Computed values

| formula | space group | method | remark | energy of mixing ΔE<sub>mix</sub> (reference states: Mn<sub>2</sub>Ge and Mn<sub>2</sub>Ga, both in space group I4/mmm) [meV per atom] |
|---|---|---|---|---|
| Mn4GaGe | Cmcm | r²SCAN | doubtful: the cell and its end members may not have kept one structure | 5.899 |
| orthorhombic Mn<sub>8</sub>Ga<sub>3</sub>Ge | Amm2 | optPBE-vdW | doubtful: it includes the strain energy of another functional's geometry | 9.183 |